Formula; Space group; Functional; Result
MgMn2SbBi; P3m1; r²SCAN; magnetic moment 0.0 μB per atom
ordered Sn0.5Ge0.5S2; P-421m; PBEsol; volume 21 Å³/atom